DFT results

With PBEsol, we obtain for Ag2AlInSe4 (space group C2) an energy of mixing from AgInSe2 and AgAlSe2 in the I-42d structure of 1.562 meV/atom.
Calculations on CdZn₃O₄ (space group I4̄2m, #121) with r²SCAN yield a hole mass (harmonic mean over directions) of 0.390 m_e.
With HSE06+D3(BJ), we obtain for a sheet of PdF₄ (space group Cmce, #64) (1-layer-thick film) (remark: doubtful: it includes the strain energy of another functional's geometry) an energy of formation of -1.00 eV per atom.
Calculations on the (11-20) surface of VO (space group R-3m) (7.9 Å film) with r²SCAN (remark: doubtful) yield a net moment of 0.50 μB per atom.